1. calcium nitride Ca3N2 (P-3m1), biaxial ε∥ = +1.2%, (10-10) plane: SOGGA lowest zone-center optical phonon frequency (negative if imaginary) 115.5 cm^-1
2. alpha-VIr, [010] axis strained uniaxially by +2.4%: r2SCAN meta-GGA lowest zone-center optical phonon frequency (negative if imaginary) 117.0 cm^-1
3. titanium sulfide TiS (P6_3/mmc), biaxial ε∥ = -1.6%, (10-10) plane: DFT (PBEsol) lowest zone-center optical phonon frequency (negative if imaginary) 261.6 cm^-1
4. Cu2MgGeTe4 (I-42m): DFT (PBEsol) lowest zone-center optical phonon frequency (negative if imaginary) 42.35 cm^-1, average lattice thermal conductivity at 300 K 5.315 W/m·K, κ_lat ⊥ c at 300 K 5.750 W/m·K, c-axis lattice thermal conductivity at 300 K 4.444 W/m·K, κl,avg (300 K, no isotope scattering) 5.414 W/m·K
5. Na2LiInBr2Cl4 (P1), [100] axis strained uniaxially by -0.8%: r2SCAN meta-GGA lowest zone-center optical phonon frequency (negative if imaginary) 50.68 cm^-1, mean high-frequency relative permittivity 2.732, polarization-averaged long-wavelength refractive index 1.653
6. Ba4BiAsO8 (Cmmm), [100] axis strained uniaxially by +1.5%: MACE-MPA-0 (machine-learned potential) lowest zone-center optical phonon frequency (negative if imaginary) -53.92 cm^-1
7. intermetallic Sr2AuAl (R3m): PET-OMat-S (machine-learned potential) lowest zone-center optical phonon frequency (negative if imaginary) 71.14 cm^-1
8. lanthanum copper selenide LaCuSe2 (Pmma), constrained to the LaCuS2 lattice: r2SCAN meta-GGA lowest zone-center optical phonon frequency (negative if imaginary) 12.60 cm^-1